orthorhombic Sn$_3$CoMn$_2$ [Cmmm, orthorhombic] by phonons alone in PBEsol, with the spins held in order, at 300 K (remark: relaxed again to a volume 9% smaller than its try's) → electronic mean free path ℓ (300 K, phonon scattering only) 14.4 nm, phonon contribution to the electrical resistivity at room temperature 15.52 micro-ohm cm